Within r²SCAN, N incorporated on the O sublattice adjacent to the Ga vacancy in β-Ga₂O₃ (C2/m, no. 12) (charge +3, at a 4-fold site of Ga and a 3-fold site of O, C1 but nearly Cs symmetry, local vibrational mode: the 3rd highest of 3, mostly of atoms other than the defect's N) (remark: its lab check passed, but had no case like this; the defect's name may not fit its relaxed structure) is found to have an isotopic shift in harmonic frequency on replacing the defect's ¹⁴N with ¹⁵N of -2.5 cm-1.
Within HSE, a regular Al-O bond near the interface of Al2O3 on GaN(0001) (1.6 Å into the amorphous Al2O3 from interface 1, the Ga face, (0001), of GaN against Al2O3, total charge 0, reaction: Al-O + H2O → Al-OH + H-O) (remark: one path at one site in one model; the bonds that change differ from those named; more than one step, with one saddle converged; not checked against measurements) is found to have a transition-state energy, ETS, with the bare neutral site and H₂O in the gas phase as the energy zero of 1.42 eV.
Within r²SCAN ΔSCF on r²SCAN+rVV10 geometries, a Br atom (bonded to B; accepting 2 H bonds from O; one of 3 alike) of intact adsorbed BBr3 on hydroxylated α-Al2O3(0001), with 15.3 bridging OH per nm² (coverage 0.73 per nm²) (remark: its lab check passed, but had no case like this; a bond of the surface opens) is found to have a Br 3d5/2 BE (vs. E_vac of the adsorbate-free surface, one-point calibration to experiment) of 73.54 eV.
Y incorporated on the Ga sublattice in wurtzite GaN (P6₃mc, no. 186) (charge state 0, defect concentration 1×10²⁰ cm⁻³, orientational average) was studied in HSE06 (partly with r²SCAN force constants) + T-matrix and Boltzmann transport (remark: the same calculation in r2SCAN missed its lab check; from a small supercell, whose images affect the defect strongly), where its lattice thermal conductivity κL at 300 K for a boundary mean free path of 20 nm equals 17.7 W m-1 K-1, its lattice thermal conductivity κL at 300 K for a boundary mean free path of 100 nm equals 40.4 W m-1 K-1 and its lattice thermal conductivity κL at 300 K for a boundary mean free path of 1000 nm equals 74.6 W m-1 K-1.
Within unimolecular rate theory on ωB97M(2)//PBE0-D3(BJ), gaseous WOI4 (10 Pa in a N₂ background of 100 Pa) (remark: the same calculation in ωB97M-V missed its lab check on main-group rates) is found to have an upper-limit log10 k_tot (k_tot in s⁻¹), single-step unimolecular dissociation, all channels, 100 °C of -1.4, an upper-limit log10 k_tot (k_tot in s⁻¹), single-step unimolecular dissociation, all channels, 200 °C of 1.4, an upper-limit log10 k_tot (k_tot in s⁻¹), single-step unimolecular dissociation, all channels, 300 °C of 3.1, an upper-limit log10 k_tot (k_tot in s⁻¹), single-step unimolecular dissociation, all channels, 400 °C of 4.1 and a temperature for an upper-limit total one-step unimolecular decomposition rate of 0.01 s⁻¹ of 85 °C.
Within ωB97M-V//ωB97X-D3(BJ), the gas-phase dissociation Si(NEt2)2⁺ → Si(NEt2)⁺ + NEt2 (remark: not checked against measurements) is found to have a dissociation energy at 0 K of 2.23 eV.
Within r²SCAN, an In atom (bonded to 5 O; to 4 O without the defect; 3.89 Å from the defect) at an O vacancy holding one H (charge -1; as H on metal; the missing O was bonded to 4 In; nearest metals In at 1.8 Å, In at 2.0 Å, In at 2.6 Å, In at 2.8 Å and In at 3.4 Å) in amorphous oxide with a metal composition of In:Ga:Zn = 4:1:1 (remark: not checked against measurements; a learned potential made the glass; it may ionize in a larger cell; metals trap two of the electrons, and in HSE06 such forms are almost never as stable as charge +1; without the cell's charged background, about 0.2 eV higher per unit of positive charge; with the core hole its sign may differ) is found to have an initial-state indium 1s core-electron binding energy minus its mean value in the film without defects of -0.07 eV and an In 1s BE shift (initial state only, same atom, defective minus pristine) of -0.02 eV.
silicon dangling bond with two Si neighbors and one O neighbor, near the interface between Si(001) and SiO₂ (1.2 Å into the Si from interface 1, total charge 0, reaction: Si-H + H′2 → Si-H′ + HH′) was studied in r²SCAN+rVV10 + transition-state theory with a kT/h prefactor (remark: one path at one site in one model; the same calculation in HSE06 missed its lab check), where its log10(kf/s⁻¹) with zero-point energy correction at 125 °C equals -13.5, its log10(kf/s⁻¹) with zero-point energy correction at 400 °C equals -2.5, its log10 k_−1 (k_−1 in s⁻¹, reverse step, ZPE-corrected) at 125 °C equals -4.5 and its log10 k_−1 (k_−1 in s⁻¹, reverse step, ZPE-corrected) at 400 °C equals 2.8.
the transition-state structure for N diffusing into the Ir(100) slab (1.7 nitrogen atoms nm⁻², on the path linking the energetically preferred surface and subsurface (to 2.15 Å depth) positions) was studied in rev-vdW-DF2 (remark: the real surface reconstructs, unlike this one; rough, as the saddle is mainly a motion of other atoms), where its lower frequency of the two N modes orthogonal to the reaction coordinate in a rigid host equals 419 cm-1 and its higher of the two N vibrational frequencies perpendicular to the path (host atoms fixed) equals 661 cm-1.
Within HSE, Au incorporated on the In sublattice in zinc-blende InP (F-43m, no. 216) (Δμi = 0 for all elements, relative to the elemental phases) (remark: not checked against measurements) is found to have an energy of defect formation with the Fermi level at the gap centre of 2.30 eV, a defect charge state q (EF at midgap) of -1 e, a formation energy E_f of the defect with charge 0 for a Fermi level at the top of the valence band of 2.55 eV, a formation energy E_f of the defect with charge -1 for a Fermi level at the top of the valence band of 3.01 eV and a formation energy E_f of the defect with charge -2 for a Fermi level at the top of the valence band of 3.89 eV.
Within r²SCAN with a full core hole, an O atom (neighbours In at 2.04 Å (which has 5 O), In at 2.10 Å (5 O), In at 2.11 Å (6 O)) in low-density amorphous structure of InGaZnO₄ at 5.53 grams per cubic centimetre (defect-free quenched configuration #2, spectral broadening 1 eV, measured ZnO peak used as the energy calibration standard) (remark: not checked against measurements; a learned potential made the glass) is found to have an O K-edge absorption cross section at the 1st of 3 peaks of 1.35 Mb, a maximum cross-section σ_max of O K-edge absorption peak 2 of 3 of 0.55 Mb and an O K-edge absorption cross section at the 3rd of 3 peaks of 0.65 Mb.
the gas-phase reaction Rh(MeCp)(chd) → Rh(cyclo[CH2CHCHCHCHCH]) + MeCpH (MeCpH: 1-methylcyclopentadiene, chd: 1,3-cyclohexadiene) was studied in RPBE//PBE0-D3(BJ) (remark: the same calculation in ωB97M-V missed its lab check on main-group barriers; the saddle lies below the separated products), where its activation enthalpy at 298 K (one step) equals 251.1 kJ/mol.